Computed values

Calculations on In5Al [I4/mcm] with DFT (r2SCAN) yield a hull distance of 78 meV/atom.
With DFT (r2SCAN), we obtain for PuGeOSe2 [No. 11] a hull distance of 24 meV/atom.
Calculations on La3AuC [No. 12] with DFT (r2SCAN) yield a hull distance of 45 meV/atom, a cohesive energy Ec of 5.02 eV per atom, a D(EF) of 0.70 per eV per atom, a γ_band of 8.20 mJ/(mol K²) and a crystallographic density Dx of 7.64 g/cm³.
Calculations on MoOSeCl7 [P-1] with r²SCAN+U+rVV10 yield a hull distance of 3 meV/atom.
Calculations on La6GeP4 [No. 63] with r²SCAN+rVV10 yield a hull distance of 3 meV/atom, a D(EF) of 0.31 per eV per atom and a γ_band of 8.0 mJ/(mol K²).
Calculations on CaIn5 [No. 71] with DFT (r2SCAN) yield a hull distance of 35 meV/atom.
Calculations on MoOF2 [No. 87] with r²SCAN+U yield a hull distance of 25 meV/atom and a crystallographic density Dx of 4.13 g/cm³.
With DFT (r2SCAN), we obtain for Na2ThNpN4 [No. 10] a hull distance of 15 meV/atom.
With DFT (r2SCAN), we obtain for LiCuNp2O2Te2 [P-4m2] a hull distance of 14 meV/atom.
With DFT (r2SCAN), we obtain for Sm5Ir3 [No. 130] a hull distance of 0.0 meV/atom and a spin-orbit-corrected formation energy per atom of -0.779 eV per atom.
With DFT (r2SCAN), we obtain for Sm3Tl5 [No. 63] a hull distance of 0.0 meV/atom and a spin-orbit-corrected formation energy per atom of -0.514 eV per atom.